DFT results

| Formula | Space group | System | Functional | Remark | Result |
|---|---|---|---|---|---|
| one Ga atom on free-standing monolayer 1H-MoS2 with one S vacancy in the upper face | - | - | HSE06+rVV10 on r2SCAN+rVV10 geometries | the same calculation in r2SCAN+rVV10 missed its lab check | adsorption energy at the most stable site, relative to the isolated atom (positive = bound) 2.78 eV; ΔE<sub>TS</sub> for atom permeation, referenced to the gas-phase atom 2.12 eV; ΔE<sub>min</sub> (ref. adatom on pristine sheet) -1.28 eV; ΔE<sub>TS</sub> for passing through the sheet (ref. adatom on pristine sheet) 3.63 eV |
| Al | Fm-3m | Cu-S pair (Cu on Al's site and S off-centre on a vacant Al site), 108-site supercell, 5.08 Å apart, on lattice sites 4.88 Å apart, sharing no host neighbours, S beside 3 Al | PBEsol on rescaled r2SCAN geometries | the same calculation in r2SCAN missed its lab check on indium's pairs in Cu and Ag; takes r2SCAN's k-mesh correction, which is too large for this functional; may include binding to the vacancy beside S; may not be converged with the k-mesh | E<sub>b</sub> (positive if bound) 0.055 eV |
| one nickel atom on an unsupported 1T-PtSe<sub>2</sub> monolayer with two selenium vacancies, one on each side, at the closest possible distance | - | - | RPBE on r2SCAN+rVV10 geometries | the same calculation in r2SCAN+rVV10 missed its lab check | adsorption energy at the most stable site, relative to the isolated atom (positive = bound) 3.81 eV; ΔE<sub>TS</sub> for atom permeation, referenced to the gas-phase atom -2.83 eV |
| single Rh atom on free-standing graphene with a six-atom vacancy (one ring removed) whose 6 edge atoms are substituted by N | - | - | RPBE on r2SCAN+rVV10 geometries | the same calculation in r2SCAN+rVV10 missed its lab check | adsorption energy at the most stable site, relative to the isolated atom (positive = bound) 4.00 eV; ΔE<sub>min</sub> (ref. adatom on pristine sheet) -3.10 eV |